## Gd3Al5O12 [Ia-3d]
r²SCAN+rVV10 results
modulus of rigidity: 110 GPa
elastic modulus (E): 276 GPa